First-principles data

According to MACE-MPA-0 (machine-learned potential), Pt4FeAl3 in P3m1 has a volume of 15 Å³/atom.